First-principles data

crystal; space group; case; method; remark; result
Cu10Sn3; P63/m; Mn substituting for Cu (site 1 of 4), 1 in 20; WC; -; "electronic density of states near the Fermi level (within about 0.4 eV) 0.267 states/eV per atom; spin polarization near the Fermi level -15.56 %; total spin moment per cell 4.013 Bohr magnetons; largest local magnetic moment (spin contribution) 3.728 Bohr magnetons"
rhombohedral Mg4NiCu2; R-3m; substitutional zinc impurity at the nickel site (Zn_Ni), 1 in every 4 substituted; GGA-PBEsol; -; electronic density of states near the Fermi level (within about 0.4 eV) 0.356 states/eV per atom
rhombohedral Sc3Pd4Ag; R-3m; substitutional lanthanum impurity at the scandium site (La_Sc) (8-fold site), 1 in every 12 substituted; GGA-PBEsol; -; electronic density of states near the Fermi level (within about 0.4 eV) 0.585 states/eV per atom
Hf3CoSi3; C2/m; Sb substituting for Si (next to 3 Co, 5 Hf and 1 Si), 8.33% Sb; GGA-PBEsol; doubtful: the average over energy may be far from the value at the Fermi level itself, and can even change the other way; electronic density of states near the Fermi level (within about 0.4 eV) 0.530 states/eV per atom
omega-phase Ti; -; substitutional palladium dopant (Pd_Ti) (11-fold site), 1 in every 36 substituted; r²SCAN+rVV10; -; electronic density of states near the Fermi level (within about 0.4 eV) 1.077 states/eV per atom
tetragonal FeAl2; P4/mmm; substitutional zinc impurity at the iron site (Zn_Fe), 1 in every 8 substituted; GGA-PBEsol; -; "electronic density of states near the Fermi level (within about 0.4 eV) 0.535 states/eV per atom; spin polarization near the Fermi level -16.73 %; total spin moment per cell 2.476 Bohr magnetons; largest local magnetic moment (spin contribution) 0.931 Bohr magnetons"
monoclinic PdNi7Ge2Si6; Pm; neutral nickel monovacancy (V_Ni) (next to 4 Ni and 6 Si), supercell size: 32 atoms; r²SCAN; -; electronic density of states near the Fermi level (within about 0.4 eV) 0.300 states/eV per atom
Sn3Ge2S2Se8; P-3m1; -; TASK; -; electronic density of states near the Fermi level (within about 0.4 eV) 0.123 states/eV per atom
rhombohedral CrSnO2; R-3m; -; GGA-PBEsol; -; "electronic density of states near the Fermi level (within about 0.4 eV) 0.178 states/eV per atom; spin polarization near the Fermi level 29.47 %; largest local magnetic moment (spin contribution) 2.554 Bohr magnetons"
BaMgPt2In; I-4m2; Cd substituting for In, 1 in 5; r²SCAN+SOC; -; electronic density of states near the Fermi level (within about 0.4 eV) 0.445 states/eV per atom
tetragonal HfCu2; I4/mmm; -; AM05; -; electronic density of states near the Fermi level (within about 0.4 eV) 0.433 states/eV per atom
tetragonal YUO4; I4_1/amd; -; TM; doubtful; "electronic density of states near the Fermi level (within about 0.4 eV) 0.584 states/eV per atom; spin polarization near the Fermi level 86.96 %"